Calculated properties

Compound	Symmetry	System	Method	Remark	Result
Al6Co2Ni3Rh	P4mm	point defect Pd_Rh, substituted fraction x = 1/4	DFT-PBEsol	doubtful	total spin moment per cell 0.000 μB
A-La2O3	-	point defect Li_i×, calculated in a cell of 30 atoms	r2SCAN+D3(BJ)	-	total spin moment per cell 1 μB; largest local spin magnetic moment μ_spin 0.106 μB